DFT-r2SCAN predicts that a Zn atom (bonded to 4 O; 3.05 Å from the defect) at an O vacancy holding one H (charge -1; as H on metal; the missing O was bonded to 2 In and 1 Zn; nearest metals In at 2.0 Å, In at 2.1 Å, Zn at 2.4 Å, Ga at 2.8 Å and Ga at 2.9 Å) in amorphous InGaZnO4 (remark: not checked against measurements; a learned potential made the glass; metals trap two of the electrons, and in HSE06 such forms are almost never as stable as charge +1; without the cell's charged background, about 0.2 eV higher per unit of positive charge; with the core hole its sign may differ) has an initial-state Zn 1s binding-energy shift (relative to its element's mean in the defect-free film) of 0.10 eV and an initial-state Zn 1s binding-energy shift (relative to the same atom without the defect) of 0.07 eV.